Calculated properties

Formula, Symmetry, Theory, Remark, Formation enthalpy [eV per atom]
Ta6ZnGa2Al3, C2, SevenNet-0 (machine-learned potential), -, -0.21
cubic Ge1 N1 Zn3, Pm-3m, PET-MAD-S 1.6 (machine-learned potential), -, 0.35
NaBiSTe, R3m, DFT (LDA), -, -0.66
tetragonal Ge1 Si3 Te4 Ti4, I-42m, OFR2, doubtful: it relaxed to a cell whose proportions differ from the given one's by over 8%, -0.65
tetragonal Mo4 Nb1 Pt2 Ru1, P-4m2, vdW-DF-cx, doubtful: it includes the strain energy of another functional's geometry, -0.18
tetragonal Ir1 Nb2 Rh1, P4/mmm, DFT-PBEsol, -, -0.48
tetragonal Sn1 V1 Zr1, P4/nmm, DFT-PBEsol, -, -0.35
cubic Cd1 Cl6 Cs2 Sr1, Fm-3m, DFT-PBEsol, -, -1.95